First-principles data

Pb4Sn3S5Se2 (No. 8) was studied in PBEsol, where its lattice constant a equals 7.210 angstrom, its unit cell dimension b equals 4.167 angstrom and its c equals 23.94 angstrom.
Within r2SCAN, a (110)-oriented surface of TaRhAl2 (No. 123) (12.4 Å film) is found to have a surface energy γ of 2.18 J/m².
Within LDA, an ultrathin sheet of Ta6Mo6S11NSe12 is found to have a near-Fermi-level density of states (DOS, window half-width ≈ 0.4 eV) of 0.478 states/eV per atom.
Within HISS, a thallium-for-aluminum substitution (Tl_Al) in Zr2AgAl (No. 123) (1 in 8) is found to have a near-Fermi-level density of states (DOS, window half-width ≈ 0.4 eV) of 0.625 states/eV per atom.
A (100)-oriented surface of ZrPt7Si2 (No. 139) (4.0 Å film) was studied in r2SCAN, where its electron work function equals 4.99 eV.
A (100)-oriented surface of ordered PbSe0.5Te0.5 (No. 141) (6.3 Å film) was studied in PET-OMat-S (machine-learned potential), where its surface energy γ equals 0.08 J/m².
The (001) surface of Ba2SnTe3 (C2/c) (9.0 Å film) was studied in WC (remark: doubtful: it includes the strain energy of another functional's geometry), where its surface energy γ equals 0.39 J/m².
A (110)-oriented surface of CsInBr3 (No. 225) (16.1 Å film) was studied in r2SCAN, where its conduction band minimum below the vacuum level equals 4.27 eV.
Sc2BiSe (No. 160) was studied in r2SCAN, where its mean atomic volume equals 23.8 Å³/atom.
Within r2SCAN, an antimony-for-silicon substitution (Sb_Si) in BaCa2MgSi2O8 (No. 147) (1 in 6) is found to have a theoretical largest Eg near the Fermi energy of 2.238 eV and a theoretical gap between the highest occupied and lowest unoccupied levels of 1.105 eV.
Within r2SCAN, a (100)-oriented surface of ZrCoSi3 (No. 65) (7.6 Å film) is found to have a near-Fermi-level density of states (DOS, window half-width ≈ 0.2 eV) of 0.617 states/eV per atom.
Within HSE06, an iodine-for-selenium substitution (I_Se) (next to 1 Hf and 2 Ti) in a sheet of HfTi2VSe8 (1 in 16) (remark: doubtful: the cells may be in different spin or electronic states, so their differences needn't come from the stated change) is found to have a total magnetic moment per cell of 4 Bohr magnetons and a largest on-site spin moment of 1.867 Bohr magnetons.